formula & case & theory & remark & result \\
\hline
bare Cu(100) & ordered monolayer of the phosphonic acid C11H25O3P (R-PO(OH)2 → RPO3H* + ½ H2, R = undecyl), 5.26 molecules per nm², 2 per cell & BEEF-vdW on rev-vdW-DF2 geometries & this kind of calculation missed its lab check; such changes were mostly too negative; a proton has passed between the heads, so the equation gives their average form & change in work function on coating -0.67 eV \\
unmodified TiN (100) surface & ordered monolayer of the amine C6H7N (R-NH2 → RNH2*, R = phenyl), 4.48 molecules per nm², 2 per cell & BEEF-vdW on rev-vdW-DF2 geometries & this kind of calculation missed its lab check; such changes were mostly too negative & change in work function on coating -0.97 eV \\
bare monoclinic HfO2(001) & ordered monolayer of the thiol C18H38S (R-SH → RS* + H*, R = octadecyl, H* on a surface anion), 3.79 molecules per nm², 1 per cell & optB88-vdW on rev-vdW-DF2 geometries & this kind of calculation missed its lab check; such changes were mostly too negative & change in work function on coating (the step in the vacuum level, with no band bending) -1.21 eV \\
(100)-oriented silicon (2x1 reconstruction, each dimer atom passivated by one hydrogen atom) & ordered monolayer of the alkene C14H12 (Si-H* + R-CH=CH2 → Si-CH2CH2R*, R = biphenyl-4-yl), 3.38 molecules per nm², 2 per cell & BEEF-vdW on rev-vdW-DF2 geometries & this kind of calculation missed its lab check; such changes were mostly too negative & change in work function on coating (the step in the vacuum level, with no band bending) -0.56 eV \\